Compound & Theory & Interfacial energy γ [J/m²] \\
\hline
Mo2N on top of GaSb(001) & r²SCAN & 0.93 \\
Mg2Er on top of AlGaSb2(001) & r²SCAN & -0.66 \\
LuSi on top of Si(110) & r²SCAN & 0.90 \\
IrGe on top of Ge(110) & r²SCAN & 0.70 \\
ErAu on top of GaP(110) & r²SCAN & -0.30 \\
LaSi2 on top of N-terminated diamond(110) & r²SCAN & 4.20 \\
AuAl2 on 6H-SiC(000-1) & r²SCAN & 1.99 \\
Ca2N on top of Ge(111) & r²SCAN & -0.25 \\
TaSi2 on top of InAlAs2(001) & r²SCAN & 1.54 \\
Sc on top of InGaAs2(001) & r²SCAN & -3.18 \\
Cr3Ge on top of CdS(10-10) & r²SCAN & 1.41 \\
LaSi2 on top of AlGaAs2(001) & r²SCAN & -0.01 \\